First-principles data

| Formula | Symmetry | Theory | Result |
|---|---|---|---|
| Fe2GaSi | Pm-3m | r²SCAN | average net Bader charge per Fe atom -0.37 e; average net Bader charge per Ga atom 0.34 e; average net Bader charge per Si atom 0.40 e |
| K5SnSb3 | P21/c | r2SCAN+rVV10 | average net Bader charge per K atom 0.74 e; average net Bader charge per Sn atom 0.26 e; average net Bader charge per Sb atom -1.33 e |
| Rb2Pu2ZrS6 | C2/m | r2SCAN+rVV10 | average net Bader charge per Rb atom 0.82 e; average net Bader charge per Pu atom 1.82 e; average net Bader charge per Zr atom 2.21 e; average net Bader charge per S atom -1.25 e |
| Cs2RbVO4 | P21/m | r²SCAN | average net Bader charge per Cs atom 0.86 e; average net Bader charge per Rb atom 0.85 e; average net Bader charge per V atom 2.21 e; average net Bader charge per O atom -1.19 e |
| LiLaTe | P-6m2 | r2SCAN+rVV10 | average net Bader charge per Li atom 0.83 e; average net Bader charge per La atom 0.92 e; average net Bader charge per Te atom -1.73 e |
| Na2PbNpS4 | P2/m | r²SCAN | average net Bader charge per Na atom 0.87 e; average net Bader charge per Pb atom 1.05 e; average net Bader charge per Np atom 2.04 e; average net Bader charge per S atom -1.21 e |
| FrYbTe2 | R-3m | r2SCAN+rVV10 | average net Bader charge per Fr atom 0.75 e; average net Bader charge per Yb atom 1.65 e; average net Bader charge per Te atom -1.20 e |
| Ta2V2C3 | C2/m | r²SCAN | average net Bader charge per Ta atom 1.68 e; average net Bader charge per V atom 1.24 e; average net Bader charge per C atom -1.94 e |
| Ca3Al2TiO8 | P21 | r²SCAN | average net Bader charge per Ca atom 1.59 e; average net Bader charge per Al atom 2.57 e; average net Bader charge per Ti atom 2.31 e; average net Bader charge per O atom -1.53 e |
| LaYC4 | C2/m | r²SCAN | average net Bader charge per La atom 1.81 e; average net Bader charge per Y atom 1.98 e; average net Bader charge per C atom -0.95 e |
| EuAtCl | Pnma | r2SCAN+rVV10 | average net Bader charge per Eu atom 1.52 e; average net Bader charge per At atom -0.69 e; average net Bader charge per Cl atom -0.83 e |
| Mg4AuGe | P4/mmm | r²SCAN | average net Bader charge per Mg atom 1.51 e; average net Bader charge per Au atom -3.14 e; average net Bader charge per Ge atom -2.89 e |
| TlAlF4 | C2/c | r²SCAN | average net Bader charge per Tl atom 0.89 e; average net Bader charge per Al atom 2.65 e; average net Bader charge per F atom -0.88 e |
| SrYPd2 | P4/mmm | r²SCAN | average net Bader charge per Sr atom 1.28 e; average net Bader charge per Y atom 1.67 e; average net Bader charge per Pd atom -1.48 e |
| ScNi2Zn10 | Cmcm | r²SCAN | average net Bader charge per Sc atom 1.57 e; average net Bader charge per Ni atom -0.50 e; average net Bader charge per Zn atom -0.06 e |
| Cs4UGe8O20 | P21/c | r2SCAN+U | average net Bader charge per Cs atom 0.90 e; average net Bader charge per U atom 2.71 e; average net Bader charge per Ge atom 2.48 e; average net Bader charge per O atom -1.31 e |
| C34H42Cl2N2 | P-1 | r2SCAN+rVV10 | average net Bader charge per C atom 0.05 e; average net Bader charge per H atom 0.02 e; average net Bader charge per N atom -1.08 e; average net Bader charge per Cl atom -0.27 e |
| ScZr2Zn9 | R-3m | r²SCAN | average net Bader charge per Sc atom 1.51 e; average net Bader charge per Zr atom 1.21 e; average net Bader charge per Zn atom -0.44 e |
| Ti3Cu2Zn3 | Immm | r²SCAN | average net Bader charge per Ti atom 1.09 e; average net Bader charge per Cu atom -0.62 e; average net Bader charge per Zn atom -0.68 e |
| Ta5Sn2Si | I4/mcm | r²SCAN | average net Bader charge per Ta atom 0.62 e; average net Bader charge per Sn atom -0.95 e; average net Bader charge per Si atom -1.19 e |
| SrFePdP | P4/nmm | r²SCAN | average net Bader charge per Sr atom 1.39 e; average net Bader charge per Fe atom 0.49 e; average net Bader charge per Pd atom -0.60 e; average net Bader charge per P atom -1.28 e |
| ZrMn6Ga2Sn4 | P6/mmm | r²SCAN | average net Bader charge per Zr atom 1.33 e; average net Bader charge per Mn atom 0.30 e; average net Bader charge per Ga atom -0.25 e; average net Bader charge per Sn atom -0.66 e |
| Bi2NiRuO8 | Cmmm | r2SCAN+U | average net Bader charge per Bi atom 2.52 e; average net Bader charge per Ni atom 1.41 e; average net Bader charge per Ru atom 2.03 e; average net Bader charge per O atom -1.06 e |
| C12H14Br2CuN2 | P21/c | r2SCAN+rVV10 | average net Bader charge per N atom -1.33 e; average net Bader charge per H atom 0.07 e; average net Bader charge per Cu atom 0.96 e; average net Bader charge per C atom 0.16 e; average net Bader charge per Br atom -0.59 e |
| Mg6In12Ga | R-3 | r²SCAN | average net Bader charge per Mg atom 1.43 e; average net Bader charge per In atom -0.59 e; average net Bader charge per Ga atom -1.47 e |
| Cu5Zn | Amm2 | r²SCAN | average net Bader charge per Cu atom -0.04 e; average net Bader charge per Zn atom 0.19 e |
| Hf2CoSn2 | C2/m | r²SCAN | average net Bader charge per Hf atom 1.39 e; average net Bader charge per Co atom -1.07 e; average net Bader charge per Sn atom -0.86 e |
| Cs2W3O9(TeO3) | P63 | r²SCAN | average net Bader charge per Cs atom 0.92 e; average net Bader charge per W atom 3.13 e; average net Bader charge per Te atom 2.40 e; average net Bader charge per O atom -1.14 e |
| BaCaPtO3 | C2/m | r²SCAN | average net Bader charge per Ba atom 1.48 e; average net Bader charge per Ca atom 1.59 e; average net Bader charge per Pt atom 0.70 e; average net Bader charge per O atom -1.25 e |
| UTe2Br6 | P-1 | r2SCAN+rVV10 | average net Bader charge per U atom 2.26 e; average net Bader charge per Te atom 0.34 e; average net Bader charge per Br atom -0.49 e |
| BaAgF4 | I4/mcm | r²SCAN | average net Bader charge per Ag atom 1.24 e; average net Bader charge per Ba atom 1.74 e; average net Bader charge per F atom -0.74 e |
| C32H40Cl4N2Pd | P-1 | r2SCAN+rVV10 | average net Bader charge per N atom -1.00 e; average net Bader charge per H atom 0.07 e; average net Bader charge per Pd atom 0.63 e; average net Bader charge per C atom 0.02 e; average net Bader charge per Cl atom -0.57 e |